Simulation summary

| compound | symmetry | theory | result |
|---|---|---|---|
| Ba5SrSb4 | C2/m, monoclinic | r2SCAN+rVV10 | Pugh's ratio B/G 2.19; longitudinal speed of sound 3.02 km/s; transverse elastic wave velocity v_t 1.61 km/s; mean sound speed 1.80 km/s; Debye characteristic temperature 152 K; theoretical minimum κ_L 0.28 W m-1 K-1 |
| C13H14N2O3 | P-1, triclinic | r2SCAN+rVV10 | NN H–N separation 1.02 Å; NN C–H separation 1.08 Å; NN C–N separation 1.16 Å; NN C–O separation 1.23 Å; C–C nearest-neighbor distance 1.38 Å |